DFT results

| Crystal | System | Theory | Remark | Result |
|---|---|---|---|---|
| a-In–Ga–Zn–O with cation ratio In:Ga:Zn = 1:4:1 | In atom (neighbours O at 2.09, 2.15, 2.16 and 2.25 Å; H at 1.83 Å; nearest metal Ga at 3.21 Å; 1.83 Å from the defect) at interstitial H (charge -1; as H on metal; nearest metals In at 1.8 Å, In at 3.0 Å, Ga at 3.1 Å, Ga at 3.2 Å and Ga at 3.2 Å) | r2SCAN ΔSCF | not checked against measurements; a learned potential made the glass; usually not the lowest form at this charge; includes a lasting rearrangement of the glass; without the cell's charged background, about 0.2 eV higher per unit of positive charge | core-electron binding energy shift ΔCEBE of In 3d from the In mean in the defect-free film -0.27 eV |
| a-HfO2/a-InGaZnO4 stack | In atom (bonded to 5 O at 2.03 to 2.29 Å; 2.7 Å from the defect's centre; 1.3 Å into the amorphous InGaZnO4 from the interface) at an O vacancy (charge +2; 2.4 Å into the amorphous InGaZnO4 from the interface) in a stack | PBEsol ΔSCF on HSE06 geometries | atoms' shifts narrowly missed their lab check; one small model of the interface; includes a wider rearrangement of the stack; atoms move off their sites | In 3d BE shift (reference: mean peak position inside the amorphous InGaZnO4, defect absent) 0.28 eV; indium 3d chemical shift excluding final-state screening, referred to the average photoemission line inside the amorphous InGaZnO4 film without the defect 0.23 eV; In 3d binding energy shift arising from final-state effects, relative to the average line inside the amorphous InGaZnO4 in the absence of the defect 0.05 eV |
| bilayer model 2 of a-SiO2 on top of a-InGaZnO4 | In atom (bonded to 5 O at 2.03 to 2.20 Å; 4.3 Å from the defect's centre; 1.4 Å into the amorphous InGaZnO4 from the interface) at an O vacancy with added H (charge +3; 0.3 Å into the amorphous InGaZnO4 from the interface) in a stack | r2SCAN ΔSCF on HSE06 geometries | atoms' shifts narrowly missed their lab check; one small model of the interface; includes a wider rearrangement of the stack; atoms move off their sites; the passivant doesn't stay bonded at the defect | In 3d BE shift (reference: mean peak position inside the amorphous InGaZnO4, defect absent) 1.02 eV |
| amorphous In2O3 | In atom (neighbours O at 2.10, 2.11 and 2.19 Å; H at 1.87 and 1.91 Å; nearest metal In at 3.16 Å; 1.87 Å from the defect) at an O vacancy holding two H (charge 0; as two H on metals; the missing O was bonded to 4 In; nearest metals In at 2.1 Å, In at 2.2 Å, In at 2.4 Å, In at 2.9 Å and In at 3.9 Å) | r2SCAN ΔSCF | not checked against measurements; a learned potential made the glass | core-electron binding energy shift ΔCEBE of In 3d from the In mean in the defect-free film 0.24 eV |
| a-In–Ga–Zn–O with cation ratio In:Ga:Zn = 1:1:4 | In atom (with a share of the trapped electrons; neighbours O at 2.10, 2.17, 2.25 and 2.38 Å; nearest metal In at 2.81 Å; 2.42 Å from the defect) at an O vacancy holding one H (charge -1; as H on metal; the missing O was bonded to 1 In, 1 Ga and 2 Zn; nearest metals Ga at 1.9 Å, Zn at 2.1 Å, In at 2.4 Å, Zn at 2.6 Å and In at 3.3 Å) | r2SCAN ΔSCF | not checked against measurements; a learned potential made the glass; it may ionize in a larger cell; metals trap two of the electrons, and in HSE06 such forms are almost never as stable as charge +1; without the cell's charged background, about 0.2 eV higher per unit of positive charge | core-electron binding energy shift ΔCEBE of In 3d from the In mean in the defect-free film -0.79 eV |
| a-In–Ga–Zn–O with cation ratio In:Ga:Zn = 3:1:1 | In atom (with a share of the trapped electrons; neighbours O at 2.05, 2.06, 2.18 and 2.39 Å; nearest metal Ga at 2.66 Å; 1.82 Å from the defect) at an O vacancy holding one H (charge -1; as H on metal; the missing O was bonded to 3 In and 1 Ga; nearest metals Ga at 1.6 Å, In at 1.8 Å, In at 2.3 Å, In at 2.7 Å and In at 3.4 Å) | HSE06 ΔSCF on r2SCAN geometries | not checked against measurements; a learned potential made the glass; metals trap two of the electrons, and in HSE06 such forms are almost never as stable as charge +1; without the cell's charged background, about 0.2 eV higher per unit of positive charge | core-electron binding energy shift ΔCEBE of In 3d from the In mean in the defect-free film -0.19 eV |
| amorphous oxide of In and Ga in the atomic ratio 2:1 | In atom (with a share of the trapped electrons; neighbours O at 2.12, 2.21, 2.26, 2.31 and 2.48 Å; nearest metal Ga at 2.77 Å; 2.0 Å from the defect) at an O vacancy (charge 0; the missing O was bonded to 2 In and 1 Ga; nearest metals Ga at 1.6 Å, In at 2.0 Å, In at 2.6 Å, In at 3.1 Å and In at 3.4 Å) | HSE06 ΔSCF on r2SCAN geometries | not checked against measurements; a learned potential made the glass | core-electron binding energy shift ΔCEBE of In 3d from the In mean in the defect-free film -0.23 eV |
| a-In–Ga–Zn–O with cation ratio In:Ga:Zn = 2:3:1 | In atom (neighbours O at 2.14, 2.16, 2.19, 2.24, 2.29 and 2.56 Å; nearest metal Ga at 2.91 Å), defect-free, quenched sample 5 | LAK ΔSCF on r2SCAN geometries | not checked against measurements; a learned potential made the glass | core-electron binding energy shift ΔCEBE of In 3d from the In mean in the defect-free film 0.11 eV |